First-principles data

[r2SCAN+rVV10] burnt lime (CaO) (space group #221): net magnetization = 0.0 Bohr magnetons per atom
[r2SCAN+rVV10] MgCd2ZnSe4 (space group I-4): net magnetization = 0.0 Bohr magnetons per atom
[r²SCAN] luzonite-type In0.25Ga0.75N: net magnetization = 0.0 Bohr magnetons per atom
[r²SCAN] AgInMg14 (space group #156): net magnetization = 0.0 Bohr magnetons per atom
[r²SCAN] BiScTe3 (space group #160): net magnetization = 0.0 Bohr magnetons per atom
[HSE06] O5Sc2Ti (space group #62): net magnetization = 0.0 Bohr magnetons per atom
[r²SCAN] MnO4Pt (space group #109): net magnetization = 0.0 Bohr magnetons per atom
[r2SCAN+rVV10] Pr2CuBi4 (space group P-4m2) (remark: 4f moments left out): net magnetization = 0.0 Bohr magnetons per atom
[r²SCAN] CrNi6Sn (space group #123): net magnetization = 0.3 Bohr magnetons per atom
[HSE06] Ge2LiN3 (space group #36): net magnetization = 0.0 Bohr magnetons per atom
[r²SCAN] Pr2Cu5Al5 (space group Pmmm) (remark: 4f moments left out): net magnetization = 0.0 Bohr magnetons per atom
[PBEsol] Ho3S7Sc2 (space group #8) (remark: 4f moments left out): net magnetization = 0.0 Bohr magnetons per atom
[HSE06+D3] α-germanium(II) selenide: net magnetization = 0.0 Bohr magnetons per atom
[r2SCAN+rVV10] AgGaSe4Sn (space group #82): net magnetization = 0.0 Bohr magnetons per atom
[r2SCAN+rVV10] In2IrSr (space group #63): net magnetization = 0.0 Bohr magnetons per atom
[r2SCAN+rVV10] Li2CdI4 (space group Pnma): net magnetization = 0.0 Bohr magnetons per atom